When gallium phosphide (R-3m) ((0001) plane strained biaxially by +3.6%, remaining dimensions unchanged) is calculated with DFT-r2SCAN, the E(ε) − E(0) is 29.41 meV per atom and the direction-averaged in-plane stress σip (positive for tension) is 6.090 GPa.
When TiZr3O8 (I-42m) (biaxially strained by -1% in the (001) plane) is calculated with rigid-ion Morse (force field), the E(ε) − E(0) is 4.461 meV per atom and the direction-averaged in-plane stress σip (positive for tension) is -6.495 GPa.